DFT results

Compound  Theory  Shortest bond from adsorbate C to surface Ru [Å]  Longest C-C bond length within the adsorbate [Å]
cyclic adsorbate cyclo[CCCHCHCHCH] on a Ru(0001) slab  rev-vdW-DF2  2.08  1.43